DFT results

formula	case	functional	remark	mean harmonic wavenumber weighted by IR intensity [1/cm]
Q³ α-cristobalite SiO2(101) surface (4.9 SiOH nm⁻²)	band of the umbrella of CH3 bonded to N (4 modes per cell) at the reacting site after the step Hf-O-H* + SiH(NMe2)3 → Hf-O-SiH(NMe2)2* + HNMe2 (earlier: HfCl4 binds at O-H and loses Cl as HCl, then H2O replaces the grafted group's Cl with OH, releasing HCl (three times)), 1.6 nm² surface cell	GGA-PBEsol	such values missed their lab check in r2SCAN+rVV10; the product may have lower forms	1375